First-principles data

With optB88-vdW//rev-vdW-DF2, we obtain for the reaction Ru(Me-amd)2* + O* → Ru(CH3NC(CH3)NCH2)(Me-amd)* + OH* on Ru(0001) (Me-amd: N,N'-dimethylacetamidinate) (remark: this method puts whole depositions too far uphill) a reaction energy (each species adsorbed separately) of 0.36 eV.

With rev-vdW-DF2, we obtain for Al(CH3)F2(a) → Al(CH3)F(a) + F(a) on the Mo(111) facet (remark: this method puts whole depositions too far uphill) a reaction energy (each species adsorbed separately) of 0.58 eV.

With HSE06-D3(BJ)//r2SCAN+rVV10, we obtain for the reaction O-H* + MoF6 → O-MoF5* + HF at a full inhibitor layer of bis(dimethylamino)dimethylsilane (bound by SiMe2(NMe2)2 + H* → SiC4H12N* + C2H7N; 2.1 per nm²) on amorphous SiO2 surface with an OH density of 4.1 nm⁻² (slab cell with a surface area of 1.45 nm²) (remark: not checked against measurements; one patch of a glass that a learned potential made; the slab has a lower form) a reaction energy (from the separated reactants to the adsorbed products) of 0.63 eV.